Computed values

Gd4Fe3CoSi4 (I-42m) by PBEsol+SOC -> density of states within about 0.4 eV of the Fermi level 0.850 states/eV per atom, largest spin moment on one atom 6.806 μB, largest orbital moment on one atom, in size 0.029 μB
VCoGe (Pnma), -1.6% biaxial strain in the (001) plane by MGGAC (remark: doubtful: the average over energy may be far from the value at the Fermi level itself, and can even change the other way) -> density of states within about 0.4 eV of the Fermi level 0.725 states/eV per atom
Mn-Ni-Al compound MnNi5Al (No. 123) by rev-vdW-DF2 (remark: not the ground state) -> density of states within about 0.4 eV of the Fermi level 1.040 states/eV per atom, largest spin moment on one atom 2.650 μB
lead mercury telluride PbHg3Te4 (No. 38), Imm2 ordering by PBEsol (remark: doubtful: a label or description may not fit the structure that was computed) -> density of states within about 0.4 eV of the Fermi level 0.236 states/eV per atom, energy relative to the Amm2 order 0.004 meV/atom
CoAg2Sb8 (P-1) by PBEsol -> density of states within about 0.4 eV of the Fermi level 0.477 states/eV per atom
cadmium tin phosphide CdSnP2 (No. 38) by HSE06 -> density of states within about 0.4 eV of the Fermi level 0.065 states/eV per atom
palladium nickel tin antimonide Pd7Ni2Sn2Sb (No. 164), at 8 gigapascals by PBEsol -> density of states within about 0.4 eV of the Fermi level 0.502 states/eV per atom
Ta-Ru-Zn compound Ta8Ru3Zn (No. 123) by BEEF-vdW -> density of states within about 0.4 eV of the Fermi level 0.781 states/eV per atom
Si4CSn2Ge (No. 1), Cm ordering, 100% unlike pairs by HISS -> density of states within about 0.4 eV of the Fermi level 0.120 states/eV per atom
tantalum tungsten telluride TaW3Te8 (No. 187) by N12 (remark: doubtful) -> density of states within about 0.4 eV of the Fermi level 0.304 states/eV per atom
Mn6B2Si (Immm), -2.4% biaxial strain in the (100) plane by LAK -> density of states within about 0.4 eV of the Fermi level 0.946 states/eV per atom
Ta-Cr-Os-Ru compound Ta6CrOsRu4 (No. 71) by PBEsol -> density of states within about 0.4 eV of the Fermi level 0.877 states/eV per atom
Ge3Bi2Te6 (No. 160), at 6 gigapascals by LDA -> density of states within about 0.4 eV of the Fermi level 0.254 states/eV per atom
hafnium chromium selenide Hf3CrSe8 (No. 164) by LDA -> density of states within about 0.4 eV of the Fermi level 0.353 states/eV per atom, spin polarisation near the Fermi level 51.37 %, largest spin moment on one atom 2.474 μB
calcium niobium tin germanide Ca2Nb2SnGe (No. 63), -1% [010] uniaxial strain by HSE06 -> density of states within about 0.4 eV of the Fermi level 0.525 states/eV per atom, energy relative to the unstrained cell 0.679 meV/atom, uniaxial stress, positive in tension -0.876 GPa
Pt-In compound PtIn2 (No. 140), at the lattice parameters of RhIn2 by r2SCAN -> density of states within about 0.4 eV of the Fermi level 0.426 states/eV per atom
strontium manganese nitride Sr3MnN3 (No. 176), ferromagnetic order by vdW-DF-cx -> density of states within about 0.4 eV of the Fermi level 0.469 states/eV per atom, spin polarisation near the Fermi level 55.20 %, largest spin moment on one atom 1.054 μB
barium cobalt nickel phosphide Ba2CoNi3P8 (No. 115) by PBEsol -> density of states within about 0.4 eV of the Fermi level 0.451 states/eV per atom
zinc nickel oxide ZnNiO2 (No. 160), ↑↑↓↓ spin order by LDA -> density of states within about 0.4 eV of the Fermi level 0.793 states/eV per atom, largest spin moment on one atom 1.094 μB, energy relative to the parallel start 75.23 meV per Ni atom
Ta-Nb-Mo compound Ta5NbMo6 (No. 71), -4.5% equibiaxial strain in (100) by PBEsol -> density of states within about 0.4 eV of the Fermi level 0.640 states/eV per atom, energy relative to the unstrained cell 87.05 meV/atom, mean in-plane stress, positive in tension -20.63 GPa
SnGe3Si10 (No. 160), -1% equibiaxial strain in (0001) by GFN1-xTB (tight binding) -> density of states within about 0.4 eV of the Fermi level 0.109 states/eV per atom
hafnium niobium aluminum carbide Hf5NbAl2C4 (No. 156), at the lattice parameters of Ti5NbAl2C4 by LDA -> density of states within about 0.4 eV of the Fermi level 0.286 states/eV per atom
ZrPt6Ag (Amm2) by r2SCAN -> density of states within about 0.4 eV of the Fermi level 0.751 states/eV per atom, energy relative to the P4/mmm order 10.02 meV/atom
TaSn3SSe7 (No. 156) by r2SCAN+D3(BJ)-ATM -> density of states within about 0.4 eV of the Fermi level 0.210 states/eV per atom
Sc5GeSeS4 (No. 12), +3.6% equibiaxial strain in (010) by LDA -> density of states within about 0.4 eV of the Fermi level 0.254 states/eV per atom
Fe-Pd-Ni compound Fe3PdNi12 (No. 123) by r2SCAN+rVV10 -> density of states within about 0.4 eV of the Fermi level 0.728 states/eV per atom, spin polarisation near the Fermi level -59.81 %, largest spin moment on one atom 3.198 μB
La12PdAuIn4 (P-62m), -1.5% biaxial strain in the (0001) plane by HSE06 -> density of states within about 0.4 eV of the Fermi level 0.989 states/eV per atom, mean in-plane stress, positive in tension -0.877 GPa
Ti-Cu-Rh-Pt compound Ti6CuRhPt4 (No. 65) by PBEsol (remark: doubtful: it relaxed to a cell whose proportions differ from the given one's by over 8%) -> density of states within about 0.4 eV of the Fermi level 1.027 states/eV per atom, energy relative to the I4/mmm order -0.019 meV/atom
barium iron niobium oxide Ba3FeNb2O9 (No. 164) by PBEsol -> density of states within about 0.4 eV of the Fermi level 0.179 states/eV per atom, spin polarisation near the Fermi level -98.94 %, largest spin moment on one atom 3.588 μB
vanadium tin platinum sulfide VSn2PtS8 (No. 164), at the lattice parameters of VSn2PtSe8 by rev-vdW-DF2 -> density of states within about 0.4 eV of the Fermi level 0.349 states/eV per atom, spin polarisation near the Fermi level 66.47 %, largest spin moment on one atom 1.380 μB
lanthanum manganese copper phosphide LaMnCuP2 (No. 22) by SOGGA -> density of states within about 0.4 eV of the Fermi level 0.697 states/eV per atom, spin polarisation near the Fermi level -4.24 %, largest spin moment on one atom 1.628 μB
tin selenide Sn5Se6 (No. 166), at the lattice parameters of Sn5Te6 by SCAN+rVV10 -> density of states within about 0.4 eV of the Fermi level 0.469 states/eV per atom